Simulation summary

Compound  Symmetry  Case  Method  Result
inverse spinel zinc orthostannate  P4122, No. 91  Ag interstitial defect  r2SCAN meta-GGA  Bader charge of the Ag atom in charge state +2 0.90 e; Bader charge of the Ag atom in charge state +1 0.60 e
gallium antimonide-I  -  Ag at the Ga position  r2SCAN+rVV10  Bader charge of the Ag atom in charge state -1 -0.19 e; Bader charge of the Ag atom in charge state -2 -0.21 e
stibnite antimony trisulfide  -  Ag interstitial defect  r2SCAN+rVV10  Bader charge of the Ag atom in charge state +3 0.44 e; Bader charge of the Ag atom in charge state +1 0.38 e; Bader charge of the Ag atom in charge state -1 0.17 e